Calculated properties

r²SCAN gives an O atom (bonded to 1 In, 1 Ga and 1 Zn; 3.29 Å from the defect) at an O vacancy (charge +2; the missing O was bonded to 2 In, 1 Ga and 1 Zn; nearest metals In at 2.0 Å, Zn at 2.1 Å, Ga at 2.3 Å, In at 2.8 Å and In at 2.8 Å) in melt-quenched amorphous InGaZnO4 (quench rate 3 K/ps) (remark: such values missed their lab check; a learned potential made the glass; includes a lasting rearrangement of the glass) a ¹⁷O C_Q of 5.54 MHz and an electric-field-gradient (EFG) asymmetry η of 0.23.

HSE06-D3//r2SCAN+rVV10 gives CF2 adsorbed on dried amorphous SiO2, with strained, exposed Si and 1.4 free OH per nm² (coverage 0.69 per nm², intact) (remark: the same calculation in r2SCAN+rVV10 missed its lab check; one small patch, and a learned potential made the glass; the surface is metastable, as it has a lower form; at best metastable, as a reacted form is lower in r2SCAN+rVV10) an adsorbate binding energy Eb (more negative = stronger binding) of -0.38 eV.

harmonic transition-state theory on rev-vdW-DF2 predicts that C6* chain scission to CCCC* and C2* on Mo(321) (chain-C6: a chain of bare carbon atoms) (remark: this method missed its lab check on barriers; further bonds break past the saddle) has a log10(k1/s⁻¹), forward step, T = 200 °C of 8.5, a log10(k1/s⁻¹), forward step, T = 300 °C of 9.3, a log10(k1/s⁻¹), forward step, T = 400 °C of 9.9 and a log10 of the reverse rate constant in s⁻¹ at 300 °C, per site at unit coverages of 3.5.

r²SCAN gives the nearest metal to an H on metal at an O vacancy holding two H (charge 0) in a-InGaZnO (In:Ga:Zn = 3:1:1) (remark: such values missed their lab check; a learned potential made the glass) an average magnitude of C_Q(⁶⁷Zn) over 4 such Zn sites of 17.5 MHz, a smallest magnitude of C_Q = e²qQ/h for ⁶⁷Zn among 4 sites where the species is Zn of 14.4 MHz, a maximum magnitude of the ⁶⁷Zn quadrupolar coupling constant C_Q over 4 sites where that atom is Zn of 21.0 MHz and a ⁶⁷Zn NQCC (C_Q) magnitude scatter (1σ, N = 4 Zn sites) of 3.0 MHz.

RPBE//rev-vdW-DF2 predicts that PF3 on I-precovered Ru(0001) (2.5 I/nm²) (1.59 nm² cell) (remark: the same calculation in rev-vdW-DF2 missed its lab check on clean surfaces; the layer rearranges into a lower form than its reference; the search may have missed a lower arrangement of the layer; the clean surface's cell may differ in width) has a change in adsorption energy relative to the clean surface (positive = weaker binding) of 0.01 eV.

DD-RSH-CAM gives a manganese atom occupying a gallium lattice site (Mn_Ga) in zinc-blende gallium antimonide a d_min(Mn–Sb), q = 0 of 2.70 angstrom, a Mn off-site displacement, q = 0 of 0.09 angstrom, a d_min(Mn–Sb), q = -1 of 2.69 angstrom and a Mn off-site displacement, q = -1 of 0.09 angstrom.

transition-state theory on HSE06-D3(BJ)//r2SCAN+rVV10 gives the reaction C3H9Si* + H2O → C3H10OSi + H* at a full inhibitor layer of chlorotrimethylsilane (bound by SiMe3Cl + H* → SiC3H9* + HCl; 2.5 per nm²) on OH-terminated amorphous HfO2 (6.7 OH nm⁻²) (1.19 nm² cell, gas at 10 Pa) (remark: r2SCAN+rVV10 missed its lab check on layers' densities and losses; one patch of a glass that a learned potential made; with estimated vibrations) a log10 of net reaction events per site per second at 150 °C, disregarding competing reactions of -14.3, a log10 of net reaction events per site per second at 250 °C, disregarding competing reactions of -11.5, a log10 of net reaction events per site per second at 350 °C, disregarding competing reactions of -9.6 and a log10 of net reaction events per site per second at 450 °C, disregarding competing reactions of -8.2.

HSE06 predicts that F on O's site in amorphous Ga2O3 (at an O site originally bonded to Ga at 1.84 Å, Ga at 1.84 Å, Ga at 1.91 Å, Fermi level at the conduction band minimum, against ½F2 and ½O2) (remark: a learned potential made the glass; not checked against measurements; one site in one model; may include the glass's own relaxation; the ion has left its site, so it's more like an interstitial near a neutral vacancy) has a defect formation energy E^f[X^q] for q = -1 of 0.41 eV.

rev-vdW-DF2 gives the transition state for diffusion of O into the Si-terminated C54-TiSi2(111) surface (axes a < b < c, 1.5 O atoms/nm², between its most stable site on the surface and that up to 2.15 Å deep) (remark: the clean surface is partly reconstructed) a max. host atom displacement of 0.62 angstrom and an elastic strain energy stored in the host lattice of 0.89 eV.

r²SCAN gives substitutional molybdenum (Mo_Cu) in fcc copper (remark: the same calculation in PBEsol missed its lab check) a relaxation volume ΔV_rel of 5.7 Å^3, a rate of change of formation energy with (111) in-plane biaxial tensile strain of -74 meV/% and a strain derivative of the defect formation energy under uniaxial tension along [100] of -10 meV/%.

r2SCAN on r2SCAN+rVV10 geometries gives a Mo atom (in MoO2; bonded to 2 O, and to 9 Al of the surface) of the adsorbed product of the step MoO2Cl* → MoO2* + Cl* (earlier: MoO2Cl2 dissociates at its bond to Cl) on bare (111)-oriented aluminum surface (coverage 0.91 per nm²) (remark: the product may have lower forms) a ground-state QTAIM charge of Mo of -1.45 e, an atoms-in-molecules (AIM) charge on Mo with the core vacancy present and its charge counted of -1.90 e and a number of electrons gained by the adsorbate on core-hole formation from Bader analysis, which overestimates the charge transfer of 1.43.

r2SCAN-D4/SMD//B3LYP-D4 with 12 explicit outer waters gives the aqueous equilibrium [Ni(H2O)6]²⁺ + C2H4NO2⁻ ⇌ [Ni(C2H4NO2)(H2O)4]⁺ + 2 H2O (ligand, in any protonation state: acetohydroxamate) (remark: the same calculation in ωB97M-V/SMD missed its lab check; the method's mean absolute error on like measurements is 1.9 log units) a common logarithm of the equilibrium binding constant at 25 °C of 9.2.

PBEsol on HSE06 geometries gives substitutional gold neighboring substitutional boron (Au_Si–B_Si) in diamond cubic silicon (charge +1, spin 1/2, about C3v symmetry, nucleus: Si with 4 Si at 2.35 to 2.38 Å, 6.2 Å from the atom with the most spin, mean of 3 alike) (remark: sensitive to the k-mesh) a Voronoi spin population of the atom of 0.024 electrons.

r2SCAN+rVV10 predicts that layered hexagonal GaN alloyed with Mg and Zr (8.33% and 8.33% of the cation sublattice, respectively), flat layers imposed (stress-free, one quasi-random Ga40Mg4Zr4N48 cell) (remark: not checked against measurements) has an a-axis lattice constant of 3.363 angstrom and a lattice constant c of 4.662 angstrom.

ωB97M-V without VV10//ωB97X-D3(BJ) predicts that gaseous GaCl2(NH3) (name: amminedichlorogallium) (remark: not checked against measurements) has an average static electronic dipole polarizability of 11.3 Å^3.